Computed values

compound	case	functional	remark	harmonic vibrational wavenumber ν̃ [cm^-1]
α-cristobalite SiO2(101) surface with 4.9 single silanol groups per nm²	band of the symmetric C-H stretch of CH3 bonded to N (one mode per cell) at the reacting site after the step O-HfCl3* + MeNH2 → O-HfCl2(NHMe)* + HCl (earlier: HfCl4 binds at O-H and loses Cl as HCl), slab model with a cell area of 1.6 nm²	rev-vdW-DF2	such values missed their lab check in r2SCAN+rVV10; the product may have lower forms	2923